Formula, Space group, System, Theory, Remark, Result
C₂H₄ on Co/Si-terminated CoSi(100), -, -, detailed balance with unit sticking on optB88-vdW//rev-vdW-DF2, the same calculation in rev-vdW-DF2 missed its lab check on binding energies, "desorption rate constant at 200 °C, log10(k/s⁻¹) 3.5; desorption rate constant at 300 °C, log10(k/s⁻¹) 5.7; desorption rate constant at 400 °C, log10(k/s⁻¹) 7.2"
the aqueous half-reaction [Cu(C2H4N4)(H2O)5]²⁺ + e⁻ ⇌ [Cu(C2H4N4)(H2O)2]⁺ + 3 H2O, -, "ligand, in any protonation state: 3-amino-1,2,4-triazole", LC-ωPBE-D3(BJ)/SMD//B3LYP-D4 with no outer waters and a literature proton hydration energy, the same calculation in ωB97M-V/SMD missed its lab check; the method's mean absolute error on like measurements is 0.44 V, E°_red (vs. SHE) 0.91 V
silicon carbide (SiC), P6₃mc, "substitutional V on the Si site at the (4,2) single Shockley stacking fault on the (0001) plane, 6H polytype, Zhdanov numbers counted towards the Si face, charge +1", DFT (r2SCAN), not checked against measurements, "dopant segregation energy at the site closest to the fault plane, taken from the side of the polar fault with the lower dopant energy, negative values meaning segregation is favored 0.034 eV; dopant segregation energy at the most favorable site near the fault, taken from the side of the polar fault with the lower dopant energy, negative values meaning segregation is favored 0.011 eV"
adsorbed CH₃CH₂CH₂ on Pt(111), -, -, optB88-vdW//rev-vdW-DF2, the same calculation in rev-vdW-DF2 missed its lab check, energy of formation from CH₄(g) and H₂(g) 1.19 eV
the gas-phase reaction Al(C2H5)2I → Al(C2H5)(CH2)I + CH3, -, -, ωB97M-V//PBE0-D3(BJ), not checked against measurements, ΔH_298K of reaction 348.0 kJ/mol
(001)-oriented Si with an otherwise Cl-saturated 2×1 surface reconstruction, -, "reaction C2H4(g) → C2H4* (addition to dangling bonds; one C atom bonds to each site) at the two atoms of one dimer (bare Si and bare Si), 2.36 nm² cell", HSE06-D3(BJ)//r2SCAN+rVV10, "its k-points omit Γ, so the gap may be too wide", computed band gap of the thin slab before the reaction step (surface states included) 1.56 eV; highest occupied level of the slab relative to the vacuum level before the reaction -6.32 eV; lowest unoccupied eigenvalue of the slab prior to the step (E_vac = 0) -4.76 eV; computed HOMO–LUMO gap of the thin slab at the TS (including surface states) 1.70 eV; computed thin-slab band gap including surface states with the products adsorbed 2.29 eV
amorphous GeO2, -, "reaction Ge-O + HF → Ge-F + H-O of one molecule with one Ge-O bond, at one 1.76 Å bond picked as typical, with the attacked Ge bonded to O at 1.74, O at 1.76, O at 1.76 and O at 1.77 Å, and the leaving O to 2 Ge at an angle of 126° to the bond", transition-state theory on r2SCAN+rVV10, not checked against measurements; a learned potential made the glass; the attacked bond doesn't fully break; no tunnelling or back reaction, "log₁₀(k_0/s⁻¹) at 25 °C, with the zero-point term absorbed into the prefactor k_0 13.5; log₁₀ of the elementary-step rate constant in s⁻¹ once the molecule has reached the bond, at 400 °C 6.3; log10 of the reaction rate per bond in s⁻¹ at 400 °C, in equilibrium with the gas at 1 bar 2.8; log₁₀(k_0/s⁻¹) at 400 °C, with the zero-point term absorbed into the prefactor k_0 12.6; log₁₀ of the elementary-step rate constant in s⁻¹ once the molecule has reached the bond, at 900 °C 8.7; log10 of the reaction rate per bond in s⁻¹ at 900 °C, in equilibrium with the gas at 1 bar 3.9"
rocksalt magnesium oxide, -, "P-for-O substitution (P(O)), charge +2, spin 1/2, about C2 symmetry, nucleus: Mg with 5 O at 1.93 to 2.18 Å and 1 P at 2.41 Å, 2.41 Å from the atom with the most spin, mean of 2 alike", r2SCAN on HSE06 geometries, this charge is never the stable one; the isotropic part lacks core polarization, ²⁵Mg Fermi contact term a_iso -8.66 MHz; axial component b of the ²⁵Mg hyperfine tensor (A_∥ = A_iso + 2b) -2.08 MHz
cubic indium arsenide, F4̄3m, Cl interstitial (Clᵢ), r2SCAN+rVV10, -, Bader charge of the Cl atom in charge state +1 -0.62 e
gas-phase reaction AlMeCl2 + HF → AlMeFCl + HCl, -, -, ωB97M-V//PBE0-D3(BJ), -, ΔH_298K for the reaction -24.5 kJ/mol; Gibbs energy change on reaction at 298 K and 1 bar -28 kJ/mol; Gibbs energy change on reaction at 500 K and 1 bar -30 kJ/mol; Gibbs energy change on reaction at 700 K and 1 bar -32 kJ/mol
gas-phase dissociative electron attachment e⁻ + LaH(OMe)2 → LaH(OMe) + OCH3⁻, -, -, CCSD(T)//ωB97X-D3(BJ), not checked against measurements, thermodynamic threshold (T = 0 K) 3.30 eV
Pt₃Ge₂ (platinum germanide), Cmcm, "r2SCAN structure, axes a < c < b", r2SCAN + spin-orbit coupling, -, G/A (ballistic) across (001) 0.482 ×10¹⁵ S/m²; G/A (ballistic) across (100) 0.692 ×10¹⁵ S/m²; G/A (ballistic) across (010) 0.459 ×10¹⁵ S/m²; G/A (ballistic) across (110) 0.673 ×10¹⁵ S/m²; G/A (ballistic) across (101) 0.649 ×10¹⁵ S/m²; G/A (ballistic) across (011) 0.477 ×10¹⁵ S/m²
the reaction CH2CH2OH* → CHCH2OH* + H* on Ru(0001), -, -, rev-vdW-DF2, not checked against measurements, ΔE of reaction with adsorbates at infinite separation -0.27 eV
"Si-H/NH-terminated β-Si₃N₄(0001) (6.0 and 6.0 nm⁻², respectively)", -, "reaction N-H* + HfCl4 → N-HfCl3* + HCl, 1.50 nm² cell", HSE06-D3(BJ)//r2SCAN+rVV10, not checked against measurements; the gaseous product is hardly bound there, "reaction energy to the adsorbed products, relative to the separated reactants 0.49 eV"
Ni(CH₂CHCH₂)₂* dissociation to Ni(CH₂CHCH₂)(CH₂CHCH)* + H* at the (111) surface of nickel, -, -, harmonic transition-state theory on RPBE//rev-vdW-DF2, it probably has a faster way to split, log10 k_fwd (s⁻¹) at 200 °C 8.2; log10 k_fwd (s⁻¹) at 300 °C 9.2; log10 k_fwd (s⁻¹) at 400 °C 9.8; log10 of the reverse reaction rate per site in s⁻¹ at unit coverages and 300 °C 2.8; base-10 logarithm of the reactive sticking coefficient at 300 °C -8.1
Ruddlesden-Popper form of Sr₂HfO₄, -, "(001) film at -2% biaxial strain, space group Pbca, the ideal Ruddlesden-Popper cell's axes a ≤ b, single domain at 0 K and fixed strain", DFT (PBEsol), not checked against measurements, Tr(ε_static)/3 23.4; static relative permittivity along the film normal 14.5; static dielectric constant along a 27.8; static relative permittivity along the b axis 27.8; ε_c(0) 14.5
2H-WSe₂ (P63/mmc) containing 2.0×10²¹ cm⁻³ substitutional P_Se defects (6.25% of Se sites), -, "bulk layered crystal, periodic array of neutral dopants, at the undoped r2SCAN+rVV10 lattice, no spin-orbit coupling", HSE06 on r2SCAN+rVV10 geometries, this method missed its lab check; the sampled k-points may miss some valleys, "m*_h,opt of the undoped host at matched carrier density with jellium compensation 0.798 m0; unscreened free-carrier plasma energy of the dopant-free host under p-type jellium doping to the same carrier concentration 1.87 eV"
lone lithium adatom on suspended monolayer 1H-WS₂ with a tungsten monovacancy, -, -, RPBE on r2SCAN+rVV10 geometries, not checked against measurements; leaving the opening costs more, "E_b for penetration through the sheet, from the most stable site 0.75 eV"
the reaction TiHNCl* → TiNCl* + H* on N/Ti-terminated TiN(100), -, -, RPBE//rev-vdW-DF2, this method puts whole depositions too far uphill, ΔE of reaction with adsorbates at infinite separation 1.13 eV
amorphous-phase InGaZnO₄, -, "In atom (bonded to 5 O; to 6 O without the defect; 2.34 Å from the defect) at an O vacancy holding one H (charge +1; as H on metal; the missing O was bonded to 3 In and 1 Ga; nearest metals In at 2.1 Å, In at 2.2 Å, Ga at 2.3 Å, In at 2.3 Å and Ga at 3.3 Å)", LAK on r2SCAN geometries, "such values missed their lab check, which had only other elements; a learned potential made the glass", ¹¹⁵In C_Q -148 MHz
"acetone adsorbed on Mo(110), with half a layer of O in threefold hollows (2×1)", -, "coverage 0.89 per nm², intact", r2SCAN+rVV10, -, shortest bond from adsorbate O to surface Mo 2.19 angstrom; maximum adsorption-induced C–O bond length change 0.043 angstrom; maximum adsorption-induced C–C bond length change -0.031 angstrom
zincblende Si₀.₅Ge₀.₅, F4̄3m, "Pt-for-Si substitution (Pt(Si)), an ordered alloy, net spin 2 μB at charge 0 and 1 μB at charge -1", DD-r2SCAN, the same atoms are lower as another defect; the spin is unsure; such values missed their lab check, "vertical emission energy for radiative electron capture at charge state 0 0.32 eV; E_abs for electron photoemission to the conduction band from q = -1 (vertical) 0.59 eV; vertical luminescence energy for valence-band hole capture, initial defect charge -1 0.51 eV; vertical valence-band-to-defect transition energy, initial charge 0 0.78 eV"
"HfO₂ (polar orthorhombic, No. 29) doped with Sc on 6.25% of cation sites and F on 3.12% of anion sites", -, "stress-free, one quasi-random Hf30Sc2O62F2 cell, lowest unconstrained path found for polarization reversal in 32 formula units", r2SCAN+rVV10, -, V/N_cation at the transition state 32.83 Å³; computed bandgap energy (at the transition state) 4.86 eV
2H-aluminum nitride, -, "Ru-for-Al substitution (Ru(Al)), net spin 1 μB at charge 0 and 2 μB at charge -1", HSE06 + one-dimensional multiphonon theory, "the spin is unsure; other routes probably dominate; such values missed their lab check badly, and real capture can be far faster", "electron capture cross section by direct multiphonon emission at 300 K for the defect in charge state 0 1.4e-22 cm²; electron capture cross section by direct multiphonon emission at 150 K for the defect in charge state 0 1.1e-22 cm²; electron capture cross section by direct multiphonon emission at 450 K for the defect in charge state 0 2.9e-22 cm²; electron capture coefficient C_n at 300 K by direct multiphonon capture, initial charge state 0 3e-15 cm³/s; local Arrhenius activation energy of the electron-capture cross-section σ_n at about 300 K, trap charge 0 before capture 0.03 eV"